Calculations on Sc2TiB4N [R-3m] (spin-orbit: if heavy) with phonons alone in r2SCAN, at 300 K yield a r2SCAN electron-phonon resistivity at 300 K, SOC-corrected where applicable of 14.45 μΩ-cm and an electron λ_mfp (300 K, r2SCAN, any SOC correction applied) of 12.7 nm.